First-principles data

When Rb2SnBr2Cl4 (I4/mmm) is calculated with PBE+D3(BJ) (remark: doubtful: it includes the strain energy of another functional's geometry), the energy of mixing ΔE$_{mix}$ (reference states: Rb$_2$SnBr$_6$ and Rb$_2$SnCl$_6$, both in space group Fm$\bar{3}$m) is 3.738 meV atom⁻¹.